Calculated properties

HSE gives orthorhombic Zn3MgTeS3 (No. 31) a calculated bandgap energy of 3.35 eV. r²SCAN predicts that tetragonal Pt2MnAl intermetallic (No. 123) has a calculated bandgap energy of 0.00 eV. HSE predicts that Si3SeS5 (C2/m) has a calculated bandgap energy of 3.19 eV. r²SCANh gives SrZn15S16 (Pmn21) a calculated bandgap energy of 3.37 eV. r²SCAN+D4 gives hexagonal HfTe2 (hafnium telluride) (No. 186) a calculated bandgap energy of 0.00 eV. HSE gives PrAsS (Pnma) (remark: 4f levels left out) a calculated bandgap energy of 0.00 eV. r²SCAN gives monoclinic K6Ir2O9 (potassium iridium oxide) (No. 14) a calculated bandgap energy of 0.67 eV. r²SCAN predicts that tetragonal Rb2CaCdF6 (rubidium calcium cadmium fluoride) (No. 124) has a calculated bandgap energy of 5.32 eV. HSE predicts that monoclinic Be4HfN4 (beryllium hafnium nitride) (No. 13) has a calculated bandgap energy of 3.34 eV. r²SCAN predicts that orthorhombic KCu5S3 (potassium copper sulfide) (No. 63) has a calculated bandgap energy of 0.23 eV. r²SCAN+rVV10 predicts that Cs2Cu2TiGeO6 (P21/m) has a calculated bandgap energy of 2.37 eV. r²SCAN+U predicts that hexagonal SrNiO3 (strontium nickel oxide) (No. 185) has a calculated bandgap energy of 1.95 eV. vdW-DF3-opt2 predicts that monoclinic Sr6Pb12O4H4S15Br2 (No. 12) has a calculated bandgap energy of 0.91 eV. HSE predicts that orthorhombic Bi2Fe4O9 (bismuth iron oxide) (No. 55) has a calculated bandgap energy of 3.59 eV. When it is measured, the band gap is 2.1 eV (approximate value). HSE predicts that LiCa3ErO5 (C2) (remark: 4f levels left out) has a calculated bandgap energy of 5.42 eV. r²SCAN gives tetragonal BaMn4O8 (barium manganese oxide) (No. 87) a calculated bandgap energy of 0.00 eV. r²SCAN0 predicts that triclinic MnAl5F18 (manganese aluminum fluoride) (No. 2) has a calculated bandgap energy of 5.03 eV. HSE gives monoclinic GeSi4C5 (No. 4) a calculated bandgap energy of 3.23 eV. HSE06 with spin-orbit coupling gives monoclinic PdZr2S4 (palladium zirconium sulfide) (No. 12) a calculated bandgap energy of 1.00 eV. G0W0 with spin-orbit coupling predicts that AgZn2GaTe4 (I-42m) has a calculated bandgap energy of 1.63 eV. HSE gives orthorhombic CrBiO3 a calculated bandgap energy of 3.30 eV. In experiments on CrBiO3 (C2/c), the band gap is 2.7 eV (approximate value). r²SCAN0 predicts that alpha-MgSO4 has a calculated bandgap energy of 9.25 eV. r²SCAN predicts that cubic K2BiPaO6 (potassium bismuth protactinium oxide) (No. 225) has a calculated bandgap energy of 2.17 eV. r²SCANh gives tetragonal Zn8Cu16PbGe7S32 (No. 81) a calculated bandgap energy of 1.04 eV. G0W0 with spin-orbit coupling predicts that cubic Sr3SnSe4 (strontium tin selenide) (No. 217) has a calculated bandgap energy of 3.20 eV. HSE predicts that tetragonal IrPt4Cu9Ga2 intermetallic (No. 139) has a calculated bandgap energy of 0.00 eV. an optimally tuned hybrid with spin-orbit coupling predicts that BeGaSiN3 (P21) has a calculated bandgap energy of 6.40 eV. r²SCAN+U gives cubic SrCo7F16 (strontium cobalt fluoride) (No. 225) a calculated bandgap energy of 4.23 eV. HSE gives rhombohedral Bi2TeS2 (No. 166) a calculated bandgap energy of 1.13 eV. r²SCAN predicts that orthorhombic CaAuH (calcium gold hydride) (No. 63) has a calculated bandgap energy of 0.00 eV. r²SCAN predicts that HfCo3 (Pm-3m) has a calculated bandgap energy of 0.00 eV. HSEsol predicts that triclinic In6Ag6SbTe5S5At (No. 1) has a calculated bandgap energy of 0.69 eV.